Co2P2O7 in P2_1/c, (010) surface, 4.8 Å film by HSE (remark: not the ground state) -> net magnetization 0.55 μB/atom
Sr2Ca3Ir2 in P-1 by PET-MAD-S 1.6 (machine-learned potential) -> V/N 29.2 Å3/atom